First-principles data

formula	space group	case	theory	CBM depth below vacuum [eV]
ordered HgS₀.₅Te₀.₅	R3m	(112̄0)-oriented surface, 4.4 Å slab	r2SCAN meta-GGA	3.94